{"formula": "tetragonal LaCu2PuO2Se2", "sg": "No. 99", "xc": "DFT-r2SCAN", "saturation magnetisation μ_0M_s [T]": 0.41}
{"formula": "monoclinic HgIrBr6", "sg": "No. 12", "case": "193Ir nuclear gamma resonance (NGR) spectrum", "xc": "r²SCAN+rVV10", "iridium quadrupole splitting Δ [mm/s]": -1.94, "Vzz(Ir) [×10²¹ V/m²]": -11.8, "Ir-site field-gradient asymmetry parameter": 0.65}
{"formula": "monoclinic Cu2MnGeTe2S2", "sg": "No. 5", "xc": "DFT-r2SCAN", "√⟨u²⟩ per Cartesian component for Cu at 298 K [Å]": 0.131, "√⟨u²⟩ per Cartesian component for Mn at 298 K [Å]": 0.120, "√⟨u²⟩ per Cartesian component for Ge at 298 K [Å]": 0.096, "√⟨u²⟩ per Cartesian component for Te at 298 K [Å]": 0.103, "√⟨u²⟩ per Cartesian component for S at 298 K [Å]": 0.102}
{"formula": "tetragonal Cs2OsBrCl5", "sg": "No. 107", "xc": "r²SCAN+rVV10", "average QTAIM charge of Cs [e]": 0.87, "average QTAIM charge of Os [e]": 1.46, "average QTAIM charge of Br [e]": -0.47, "average QTAIM charge of Cl [e]": -0.54}
{"formula": "monoclinic V2WO8", "sg": "No. 8", "case": "F_{O} defect, site 2a at 0.0 0 0.62, in the growth that favours it most", "xc": "r²SCAN with HSE06 band edges", "remark": "further charges may be stable", "E_form at the VBM (q = 0) [eV]": 0.17}
{"formula": "rhombohedral Cr2PdC", "sg": "No. 160", "xc": "DFT-r2SCAN", "magnetic Curie temperature [K]": 571}
{"formula": "amorphous SiO2/largely crystalline HfO2 with an oxide layer of W", "xc": "DFT-r2SCAN", "remark": "a learned potential made the glass", "Vth shift [V]": -0.324}
{"formula": "cubic In2O3(100)/trigonal GeO2(10-11)", "xc": "r²SCAN+rVV10", "work of separation W_sep [J m-2]": 1.42, "dipole potential step across the interface [eV]": 0.87}
{"formula": "triclinic AuSe6Cl2", "sg": "No. 2", "case": "197Au nuclear gamma resonance (NGR) spectrum", "xc": "r²SCAN+rVV10", "gold quadrupole splitting Δ [mm/s]": 2.18, "Vzz(Au) [×10²¹ V/m²]": 20.5, "Au-site field-gradient asymmetry parameter": 0.12}
{"formula": "P4/nmm BiOBr(001) on P42/nmc HfO2(001)", "xc": "r²SCAN+rVV10 with HSE06 band edges", "remark": "this method missed its lab check", "CBM of BiOBr relative to HfO2 [eV]": -2.43}
{"formula": "trigonal Ba3Lu2IrO9", "sg": "No. 164", "xc": "DFT-r2SCAN", "Vzz(Ir) [×10²¹ V/m²]": 1.59, "Ir-site field-gradient asymmetry parameter": 0.37}
{"formula": "tetragonal MgMnRu2", "sg": "No. 123", "xc": "r²SCAN + SOC", "magnetocrystalline anisotropy constant [MJ/m³]": 1.48}
{"formula": "tetragonal TiVAu", "sg": "No. 129", "xc": "DFT-r2SCAN", "Vzz(Au) [×10²¹ V/m²]": -18.0, "Au-site field-gradient asymmetry parameter": 0.00, "size of the Au NMR quadrupolar coupling CQ [MHz]": 238, "highest ν_NQR(Au) [MHz]": 119}
{"formula": "orthorhombic YV2Fe5Co5", "sg": "No. 44", "xc": "r²SCAN + SOC", "magnetocrystalline anisotropy constant [MJ/m³]": 0.088, "magnetic anisotropy energy (MAE) [meV per magnetic atom]": 0.0077}
{"formula": "tetragonal Y2HfIr4Ga3", "sg": "No. 115", "xc": "DFT-r2SCAN", "universal anisotropy": 3.8}
{"formula": "monoclinic Ba2Y2O5", "sg": "No. 12", "case": "O_{i} defect", "xc": "r²SCAN with HSE06 band edges", "remark": "further charges may be stable", "classical electron capture barrier for charge state -1 [eV]": 0.15}
{"formula": "tetragonal SrLa2Sb2", "sg": "No. 127", "xc": "r²SCAN+rVV10", "Vzz(Sb) [×10²¹ V/m²]": -1.47, "Sb-site field-gradient asymmetry parameter": 0.51, "size of the Sb NMR quadrupolar coupling CQ [MHz]": 19.2, "highest ν_NQR(Sb) [MHz]": 5.52}
{"formula": "hexagonal Y6FeAl2", "sg": "No. 189", "xc": "r²SCAN + SOC", "orbital moment of Fe for c-axis magnetisation [μB]": 0.042, "orbital magnetic moment of iron with spins along the a axis [μB]": 0.054}
{"formula": "orthorhombic ZrSnTe4", "sg": "No. 36", "case": "mobile holes (h⁺)", "xc": "r²SCAN + SOC", "remark": "The undoped crystal's own electrons and holes change the coefficient by 10 μV/K or more up to 10¹⁹ per cm³ at 600 K and up to 10²⁰ at 900 K, and the second set's often at heavier doping and lower temperature too. Those values hang on the gap, and on giving electrons and holes the same relaxation time. r2SCAN usually makes a gap too narrow. HSE06 gives these bands a gap of 0.50 eV", "maximum power factor divided by relaxation time at 900 K with a Seebeck coefficient magnitude of at least 100 μV/K [×10¹⁰ W/(m K² s)]": 13}
{"formula": "anatase titanium dioxide", "sg": "No. 141", "case": "Al_{i} defect", "xc": "r²SCAN with HSE06 band edges", "remark": "further charges may be stable", "(+/2+) charge transition level above the VBM [eV]": 3.62, "(0/+) charge transition level above the VBM [eV]": 3.63}
{"formula": "Ba5V3O12F apatite", "case": "F_{O} defect, site 12i at 0.09 0.35 0.58, in the growth that favours it most", "xc": "r²SCAN with HSE06 band edges", "remark": "further charges may be stable", "formation energy with the Fermi level at midgap [eV]": 0.07}
{"formula": "tetragonal Fe6GaSi", "sg": "No. 123", "case": "neutral V_{Ga} defect, Ga-rich", "xc": "DFT-r2SCAN", "remark": "ends as Fe on Ga's site, 4.5 Å from a vacancy of Fe", "formation energy E_f [eV]": 1.27}
{"formula": "Sc6MnP2", "sg": "P-62m", "xc": "r²SCAN + SOC", "orbital moment of Mn for c-axis magnetisation [μB]": 0.009, "orbital magnetic moment of manganese with spins along the a axis [μB]": 0.009}
{"formula": "tetragonal Ba4CaAg", "sg": "No. 123", "xc": "DFT-r2SCAN", "NN Ba–Ag separation [Å]": 3.52, "NN Ba–Ba separation [Å]": 3.91, "NN Ca–Ca separation [Å]": 4.14}
{"formula": "inverse spinel magnesium orthostannate", "sg": "No. 74", "case": "vanadium on the Sn site, in the growth that favours it most", "xc": "r²SCAN with HSE06 band edges", "E_form at the VBM (q = 0) [eV]": 0.24}
{"formula": "Sr2Sn3O8", "sg": "C2/m", "case": "holes", "xc": "HSE06 + SOC", "S at carrier concentration 1e+18 cm⁻³ and T = 300 K [μV/K]": 732, "S at carrier concentration 1e+19 cm⁻³ and T = 300 K [μV/K]": 534, "S at carrier concentration 1e+20 cm⁻³ and T = 300 K [μV/K]": 335, "S at carrier concentration 1e+21 cm⁻³ and T = 300 K [μV/K]": 141}
{"formula": "tetragonal BiAuOTe", "sg": "No. 129", "xc": "DFT-r2SCAN", "size of the Au NMR quadrupolar coupling CQ [MHz]": 26.5, "highest ν_NQR(Au) [MHz]": 13.3}
{"formula": "tetragonal Li2TiTaIr2Ga2", "sg": "No. 115", "xc": "DFT-r2SCAN", "Vzz(Ir) [×10²¹ V/m²]": 3.83, "Ir-site field-gradient asymmetry parameter": 0.73, "size of the Ir NMR quadrupolar coupling CQ [MHz]": 75.6}
{"formula": "3R-gallium selenide", "case": "V_{Se} defect, site 3a at 0 0 0.48", "xc": "DD-RSH-CAM", "remark": "further charges may be stable", "luminescence band width at 300 K for capture of a hole by the defect with charge -1 [eV]": 0.37}
{"formula": "tetragonal Mg7Au2Sn", "sg": "No. 139", "case": "197Au nuclear gamma resonance (NGR) spectrum", "xc": "DFT-r2SCAN", "gold quadrupole splitting Δ [mm/s]": 0.05, "Vzz(Au) [×10²¹ V/m²]": 0.50, "Au-site field-gradient asymmetry parameter": 0.00}
{"formula": "carbon nitride imide (C2HN3)", "case": "at 300 K", "xc": "DFT-r2SCAN", "phonon frequency at 90% of cumulative κ_lat (grain size 100 nm) [cm-1]": 559}
{"formula": "hexagonal Sc3IrGa3Si2", "sg": "No. 189", "case": "193Ir nuclear gamma resonance (NGR) spectrum", "xc": "DFT-r2SCAN", "iridium quadrupole splitting Δ [mm/s]": 0.90, "Vzz(Ir) [×10²¹ V/m²]": 5.81, "Ir-site field-gradient asymmetry parameter": 0.00}